DFT results

Mg6FeNiO8 [Fm-3m, #225] was studied in DFT-PBE (remark: not the ground state; doubtful), where its magnetic moment equals 0.28 μB per atom.
Within DFT (LDA), La2CrO4 [I4/mmm, #139] is found to have a magnetic moment of 0.33 μB per atom.